Simulation summary

| Compound | Symmetry | System | Functional | Bulk modulus [GPa] | measured |
|---|---|---|---|---|---|
| hexagonal close-packed nickel | - | - | SevenNet-0 (machine-learned potential) | 216 | Ni (Fm-3m): bulk modulus = 190 GPa (polycrystal, 300 K) |
| Ga3As2Sb | Pm | - | MACE-MPA-0+D3(BJ) (machine-learned potential) | 62 | - |
| Au₃Zn | Pm-3m | - | PBEsol | 159 | - |
| In₂Cu | Fm-3m | - | PBEsol | 71 | - |
| K₂AgInCl₆ | Fm-3m | - | PET-OMAD-S (machine-learned potential) | 32 | - |
| MoSeTe | R3m | - | vdW-DF2 | 47 | - |
| Mg₂Zn₃O₅ | Imm2 | - | MACE-MPA-0 (machine-learned potential) | 125 | - |
| ScSe | Fm-3m | on the lattice of ScS | PBEsol | 162 | - |
| In₃GaSb₄ | R3m | - | MACE-MPA-0 (machine-learned potential) | 43 | - |
| InBP₂ | P3m1 | - | PBE | 80 | - |
| Hf₂ZrMoN₄ | P3m1 | - | PET-OMat-S (machine-learned potential) | 241 | - |
| rock-salt HfN | Fm-3m | - | PBE | 272 | bulk modulus = 306 GPa (rock salt) |